Simulation summary

low-cristobalite SiO2(101) (single-silanol coverage: 4.9 nm⁻²), band of the torsion of OH bonded to Mo (one mode per cell) at the reacting site before the step O-MoCl3(OH)* + H2O → O-MoCl2(OH)2* + HCl (earlier: MoCl5 binds at O-H and loses Cl as HCl, then H2O replaces the grafted group's Cl with OH, releasing HCl), cell area 1.6 nm² by rev-vdW-DF2 (remark: such values missed their lab check in r2SCAN+rVV10; less sure, as it couples to atoms that were held) -> harmonic wavenumber 770 cm-1